PBEsol on HSE06 geometries predicts that Tc on Hf's site in monoclinic HfO2 [P21/c] (charge +1, spin 1, about C1 symmetry, nucleus: O with 1 Tc at 1.97 Å and 2 Hf at 2.11 to 2.15 Å, 1.97 Å from the atom with the most spin) has a ¹⁷O isotropic hyperfine coupling constant of -0.15 MHz, a ¹⁷O dipolar hyperfine coupling T (A∥ = a$_{iso}$ + 2T) of -6.73 MHz, an eQV_zz/h at the ¹⁷O nucleus of -4.36 MHz and a site spin magnetisation (Voronoi-cell integration) of 0.134 electrons. HSE predicts that La on Al's site next to La on Al's site in alpha-Al2O3 [R-3c] (charge -1, spin 1/2, about C1 symmetry, nucleus: O with 3 Al at 1.79 to 1.98 Å and 1 La at 2.20 Å, 2.2 Å from the atom with the most spin) has a ¹⁷O isotropic hyperfine coupling constant of -44.3 MHz, a ¹⁷O dipolar hyperfine coupling T (A∥ = a$_{iso}$ + 2T) of -6.18 MHz, an eQV_zz/h at the ¹⁷O nucleus of 3.74 MHz, a quadrupolar asymmetry parameter η$_{Q}$ of 0.74, a site spin magnetisation (Voronoi-cell integration) of 0.095 electrons and a s-orbital spin population in the atom's PAW sphere of 0.005 electrons. HSE gives Cl on O's site next to interstitial F in monoclinic ZrO2 [P21/c] (charge +1, spin 1/2, on the O site with 3 Zr at a mean 2.09 Å, about C1 symmetry, nucleus: O with 4 Zr at 2.17 to 2.26 Å, 2.66 Å from the atom with the most spin) (remark: this charge is never the stable one) a ¹⁷O isotropic hyperfine coupling constant of -8.01 MHz, a ¹⁷O dipolar hyperfine coupling T (A∥ = a$_{iso}$ + 2T) of -4.13 MHz, an eQV_zz/h at the ¹⁷O nucleus of -0.80 MHz, a quadrupolar asymmetry parameter η$_{Q}$ of 0.66, a site spin magnetisation (Voronoi-cell integration) of 0.022 electrons and a s-orbital spin population in the atom's PAW sphere of 0.001 electrons.